Calculated properties

According to r²SCAN+rVV10, the reaction Sb(CH3)3(g) → Sb(CH3)2* + CH3* (dissociative adsorption) at the two atoms of one dimer (bare As and bare As) on clean (001) surface of GaAs in the β2(2×4) structure (one of the top dimers, in-plane cell area 2.55 nm²) has a Sb-As distance at the transition state (a bond that the reaction forms) of 2.65 Å, a C-As distance at the transition state (a bond that the reaction forms) of 2.84 Å, a Sb-C distance at the transition state (a bond that the reaction breaks) of 2.87 Å and a lower bound on the transition state's imaginary frequency of 207 cm-1.